Calculated properties

formula & case & method & remark & quadrupole coupling constant C_Q of ¹¹⁵In [MHz] & EFG tensor asymmetry \\
\hline
amorphous InGaZnO4 & In atom (with a share of the trapped electrons; neighbours O at 2.08, 2.09 and 2.20 Å; nearest metal In at 2.75 Å; 2.76 Å from the defect) at interstitial H (charge -1; as a hydroxyl; nearest metals Zn at 2.4 Å, Ga at 2.4 Å, Zn at 2.5 Å, In at 2.7 Å and In at 2.8 Å) & LAK on r2SCAN geometries & such values missed their lab check, which had only other elements; a learned potential made the glass; metals trap two of the electrons, and in HSE06 such forms are almost never as stable as charge +1; the sign means little, as η is near 1 & 308 & 0.93 \\